When MgZnO$_{2}$ (Pmc2₁) with 12.5% Mo substitution for Mg (2.6×10²¹ cm⁻³) (ordered alloy, periodic array of neutral dopants, at the undoped r2SCAN lattice, site symmetry 1, no spin-orbit coupling) is calculated with HSE06 on r²SCAN geometries (remark: not checked against measurements; the host is distorted throughout the cell; another form is close in energy, and other methods may prefer it), the calculated band centre of the majority-spin Mo d impurity band in the band gap above the VBM is 2.15 eV, the calculated bottom of the majority-spin Mo d level in the gap, above the valence band edge is 1.81 eV, the calculated top of the majority-spin-channel Mo d defect band in the gap, referenced to the VBM is 2.71 eV, the fractional occupation of the majority-spin Mo d level within the gap is 100 % and the localization on Mo of the majority-spin Mo d level in the gap is 65 %.